Crystal; Case; Functional; Remark; Result
Cl occupying the oxygen site in amorphous 2:1:2 In-Ga-Zn oxide; O site, original bond lengths Ga–O 1.94 Å, Zn–O 1.98 and 1.99 Å, In–O 2.22 Å; HSE06 (relaxed in HSE06); "a learned potential made the glass; not checked against measurements; one site in one model; includes a lasting rearrangement of the glass"; E_c − ε(1-/1+) -0.80 eV
gaseous Cu(CH3O)(acac); acac: acetylacetonate; ωB97X-D3(BJ); -; μ_tot 4.07 D
RhAl(110)/Pca2_1-Hf0.5Zr0.5O2(001)/RhAl(110) heterostructure under short-circuit boundary conditions; 8 cation planes thick, ordered alloy, CsCl-type RhAl strained to fit the film, abrupt single-domain model, polarization counted from cubic fluorite, polarized from bottom to top, with one O vacancy in the outermost layer at the top interface, one per 79 Å², neutral cell, planes counted from the interface that the polarization points away from; r2SCAN+rVV10; not checked against measurements; "N(E_F) in cation plane 1 0.043 per eV per cation; N(E_F) in cation plane 2 0.0020 per eV per cation; N(E_F) in cation plane 3 0.00017 per eV per cation; N(E_F) in cation plane 4 1.6e-05 per eV per cation; N(E_F) in cation plane 5 3e-05 per eV per cation; N(E_F) in cation plane 6 0.00032 per eV per cation"
gaseous TiCl4(PH3); name: tetrachloro(phosphine)titanium; ωB97M-V//ωB97X-D3(BJ); -; "Ti 3d contribution to the orbital occupied by the extra electron at the optimized anion geometry 75 %; Cl 3p contribution to the orbital occupied by the extra electron at the optimized anion geometry 17 %; fraction of the relaxed anion's excess-electron orbital outside the occupied free-atom shells 8 %; excess-electron orbital RMS radius (optimised anion) 1.3 angstrom"